Calculated properties

PW91 gives Ni7AuIn4 (P-6m2) (at 8 GPa) a density of states within about 0.4 eV of the Fermi level of 0.622 states/eV per atom.